DFT results

compound	space group	system	theory	remark	result
wurtzite GaN	-	nitrogen–scandium defect pair (N_i–Sc_Ga), charge +2, Cs symmetry, local vibrational mode: the 3rd highest of 3, in a phonon gap	r2SCAN	its lab check passed, but had no case like this	harmonic vibrational frequency 392 cm-1; harmonic wavenumber after ¹⁴N → ¹⁵N isotopic substitution at the defect N atom 387 cm-1; harmonic vibrational wavenumber after ¹⁴N → ¹⁵N isotopic substitution of one N atom 1.18 Å from the defect's N 387 cm-1
α-cristobalite SiO2(101) surface with 4.9 single silanol groups per nm²	-	band of the Si-O stretch of OH bonded to Al and Si (one mode per cell) at the reacting site after the step O-SiMe3* + AlMe2(OiPr) → O-AlMe(OiPr)* + SiMe4 (earlier: SiMe3(NMe2) binds at O-H and loses NMe2 as HNMe2), 1.6 nm² cell	PBEsol	such values missed their lab check in r2SCAN+rVV10; the product may have lower forms; less sure, as it couples to atoms that were held	harmonic frequency 798 cm-1
hydroxyl-terminated α-Al2O3(0001) (15.3 μ-OH/nm²)	-	band of the bend of OH bonded to two Al (the highest in wavenumber of 3 such; one mode per cell) at the reacting site before the step O-SiMe3* + AlMe3 → O-AlMe2* + SiMe4 (earlier: SiMe3(NMe2) binds at O-H and loses NMe2 as HNMe2), 1.4 nm² cell	rev-vdW-DF2	such values missed their lab check in r2SCAN+rVV10	harmonic frequency 946 cm-1
zinc-blende GaP	F-43m	interstitial P, charge -1, C2 symmetry, local vibrational mode: the 2nd highest of 4 found about its light atoms	HSE06 at r2SCAN's lattice	-	harmonic vibrational frequency (64-site supercell, single k-point) 445 cm-1
alpha-BeO	-	hydrogen–hydrogen defect pair (H_i–H_i), charge 0, C3v symmetry, local vibrational mode: the highest of 3, mainly a stretch of H-H	PBEsol at r2SCAN's lattice	-	harmonic vibrational frequency 4522 cm-1
monoclinic HfO2(001) after amination, bearing bridging NH2 at 3.8 nm⁻² and bridging OH at 3.8 nm⁻²	-	band of the antisymmetric C-H stretch of CH3 bonded to Si (6 modes per cell) at the reacting site after the step N-H* + SiMe3(NMe2) → N-SiMe3* + HNMe2, 1.1 nm² cell	r2SCAN+rVV10	such values missed their lab check in r2SCAN+rVV10; the product may have lower forms	intensity-weighted centroid of the harmonic frequencies 3087 cm-1; anharmonic wavenumber estimated from a Morse potential 2958 cm-1; harmonic band position after H → D exchange 2282 cm-1
a-InGaZnO4 (6.9 OH/nm²)	-	band of the Ga-O stretch of O bonded to Ga and Si (one mode per cell) at the reacting site before the step O-SiH2(NEt2)* + H2O → O-SiH2(OH)* + HNEt2 (earlier: SiH2(NEt2)2 binds at O-H and loses NEt2 as HNEt2), 1.2 nm² cell	r2SCAN+rVV10	such values missed their lab check in r2SCAN+rVV10; one small patch, and a learned potential made the glass	harmonic frequency 591 cm-1
Ru(0001) with no preadsorbed species	-	band of the rock of CH3 bonded to Pt (6 modes per cell) at the reacting site after the step Pt(MeCp)Me3 → C9H15Pt* + H* (Pt(MeCp)Me3 dissociates at a C-H bond of the ring's methyl), 1.0 nm² cell	r2SCAN+rVV10	such values missed their lab check in r2SCAN+rVV10; the product may have lower forms	intensity-weighted centroid of the harmonic frequencies 877 cm-1; harmonic band position after H → D exchange 660 cm-1